We ran DFT-r2SCAN on K1 Nb1 O2 (P6₃/mmc) and found that its mass density is 5.39 g cm⁻³, its ΔE vs. competing phases is 20 meV per atom and its cohesive energy (E_coh) is 5.57 eV atom⁻¹. When LaUTe2 (P4/mmm) is calculated with DFT-r2SCAN, the maximum local magnetic moment is 2.88 Bohr magnetons, the Js is 0.00 T, the unsigned degree of spin polarisation at EF is 0.0 % and the lowest energy among non-FM spin configurations, referenced to FM is -12.8 meV per magnetic atom. We ran DFT-PBE on the gamma′-trinickel aluminide(111) surface (Pm3̄m) (NM calculation) and found that its surface energy is 1.9 J m-2. When caesium lead fluoride (R3c) (element: F, temperature: 800, vacancies: 0) is calculated with PET-MAD corrected by r²SCAN, by classical dynamics (remark: an upper limit), the log Dtr (or upper bound) for F in the ideal lattice from DFT-corrected MLIP MD at T = 800 K is -6.76 cm²/s and the log₁₀ σ_F (ionic, 800 K, perfect crystal, value or upper limit) is -1.81 log₁₀ of S/cm. When Ag3 Cl6 Y1 (R3̄) is calculated with r²SCAN+rVV10, the net magnetic moment μ is 0.0 μ_B/atom. When Hf2 Na1 Pd5 Th1 (P4/nmm) is calculated with r²SCAN+rVV10, the E_form is -0.6 eV atom⁻¹. We ran r²SCAN+rVV10 on Mg1 Pt1 (Fm3̄m) and found that its mass density is 10.12 g cm⁻³, its cohesive energy (E_coh) is 4.20 eV atom⁻¹ and its DOS at the Fermi level is 0.207 per eV per atom. We ran r²SCAN+rVV10 on the As4 Cu1 Rh1(110) surface (P2/m) and found that its surface energy is 0.8 J m-2. When Ac1 K1 O2 (R3̄m) is calculated with DFT-r2SCAN, the mass density is 6.15 g cm⁻³, the ΔE vs. competing phases is -89 meV per atom and the cohesive energy (E_coh) is 5.28 eV atom⁻¹. We ran VASP (PBEsol) on 4H-SiC, doped with 10^20.7 cm⁻³ Al, grown at 1500 °C with anion share 1 and found that its base-10 logarithm of the hole concentration per cm³ is 20.70, its log10 of the compensating charge density in cm⁻³ is 17.83 and its chemical potential excess over saturation is 0.556 eV. When Si: the Si(001) surface with 2 F and 2 O added, structure d5bba3 is calculated with our DFT code (PBEsol), the energy relative to the initial configuration is -0.31 eV. When As-doped CdTe (10^17.8 cm⁻³) grown at 1000 °C with an anion share of 0.2 is calculated with VASP (PBEsol), the base-10 logarithm of the hole concentration per cm³ is 17.73, the EA − EV is 0.0498 eV, the log10 of the solubility limit in cm⁻³ is 19.98 and the chemical potential excess over saturation is -0.823 eV. We ran a learned potential, on a structure that the potential relaxed and DFT didn't on Ba2ScBO5 (Ima2) and found that its V_MLIP (MLIP-relaxed geometry, not DFT-relaxed) is 13.76 Å³/atom, its formation energy from a machine-learning potential on its own relaxed structure without DFT relaxation is -3.333 eV atom⁻¹ and its MLP-predicted formation energy with respect to competing phases for a structure relaxed by the MLP only, without DFT is 34 meV per atom. When the perovskite barium zirconium trisulfide(100) surface is calculated with r²SCAN+rVV10, the surface energy is 0.7 J m-2. We ran DFT-r2SCAN on Al4 Gd1 Rh1 Si2 (P4/mmm) (remark: the magnetic order is undecided) and found that its net magnetic moment μ is 0.9 μ_B/atom. We ran r²SCAN+rVV10 on the Ca2 H4 Pd1(103) surface (I4/mmm) and found that its surface energy is 0.8 J m-2.